First-principles data

[r²SCAN] Cs2CuAuCl6 (I4/mmm): stiffness matrix element C13 = 8.03 GPa, stiffness matrix element C33 = 34.69 GPa, stiffness matrix element C44 = 8.81 GPa, Poisson's ratio νH in the Hill approximation = 0.271, longitudinal sound speed in the polycrystalline material = 2.623 km/s, vt (polycrystal) = 1.471 km/s